{"compound": "InAsTe", "space_group": "Pnma, no. 62", "observed": "InAsTe (cubic): density 6.1 g/cm³ (calculated from lattice parameter, X-ray diffraction)", "method": "rev-vdW-DF2", "crystal density [g/cm^3]": 5.82, "energy relative to the most stable decomposition products [meV/atom]": 54}
{"compound": "BaSnGe", "space_group": "Pnma, no. 62", "system": "temperature: 300", "method": "DFT-r2SCAN", "LTC in the direction of easiest heat flow at room temperature from the phonon Boltzmann equation at the r2SCAN level [W/(m K)]": 0.95, "lattice contribution to the thermal conductivity at room temperature (directional average, single isotope per element, r2SCAN + BTE) [W/(m K)]": 0.75, "r2SCAN BTE 4ph share of heat-carrying phonon scattering at room temperature [%]": 14.4, "Λ50 at room temperature (phonon BTE, r2SCAN) [nm]": 14.3, "a-axis lattice thermal conductivity at room temperature (r2SCAN, phonon BTE) [W/(m K)]": 0.62, "lattice thermal conductivity along the b axis at room temperature (BTE, r2SCAN) [W/(m K)]": 0.95}